compound; symmetry; system; method; remark; result
Mn2AlGa2; Cmmm; -; r²SCAN; -; "density of states within about 0.2 eV of the Fermi level 0.484 states/eV per atom; spin polarisation near the Fermi level -23.32 %; largest spin moment on one atom 3.301 μB"
cubic AlMoRu₂; #225; keeping the NbRu₂Al lattice; GGA-PBE; -; "density of states within about 0.2 eV of the Fermi level 1.038 states/eV per atom; mean Fermi velocity 2.255 10⁵ m/s; shear modulus (Hill average) 70.76 GPa; Young's modulus (Hill average) 190.8 GPa; elastic constant C11 270.7 GPa; elastic constant C12 179.5 GPa"
MoV2NbC4; Pmm2; at 5 GPa; r²SCAN; -; density of states within about 0.2 eV of the Fermi level 0.731 states/eV per atom
tetragonal ClPZn₂; #115; keeping the Ni₂PCl lattice; r²SCAN; -; density of states within about 0.2 eV of the Fermi level 0.320 states/eV per atom
cubic strontium chromium rhenium oxide (Sr₂CrReO₆); #225; (110) biaxial strain, ε = +2.4%; GGA-PBE; doubtful; density of states within about 0.2 eV of the Fermi level 0.558 states/eV per atom
tetragonal Pd₃PtSi₄; #99; -; GGA-PBE; -; density of states within about 0.2 eV of the Fermi level 0.225 states/eV per atom
Li8S; Immm; on the lattice of Ag8S; TPSS; -; density of states within about 0.2 eV of the Fermi level 0.239 states/eV per atom
orthorhombic NiPtSi₂; #26; under 15 GPa pressure; GGA-PBE; -; density of states within about 0.2 eV of the Fermi level 0.208 states/eV per atom
TaHfC2; P-6m2; on the lattice of TaNbC2; SCAN; -; "density of states within about 0.2 eV of the Fermi level 0.251 states/eV per atom; mean Fermi velocity 6.729 10⁵ m/s"
orthorhombic ordered Sn₀.₅Ge₀.₂₅Si₀.₂₅; #25; (001) biaxial strain, ε = -0.5%; LDA; -; "density of states within about 0.2 eV of the Fermi level 0.059 states/eV per atom; energy relative to the unstrained cell 0.484 meV/atom; mean in-plane stress, positive in tension -0.497 GPa"
rhombohedral N₅NbZr₄; #166; -; r²SCAN; -; density of states within about 0.2 eV of the Fermi level 0.366 states/eV per atom
rhombohedral Cu₃Ni₂; #166; uniaxial strain ε = +3% along [0001]; GGA-PBEsol; -; "density of states within about 0.2 eV of the Fermi level 0.692 states/eV per atom; energy relative to the unstrained cell 8.497 meV/atom; uniaxial stress, positive in tension 8.018 GPa; spin polarisation near the Fermi level -6.57 %"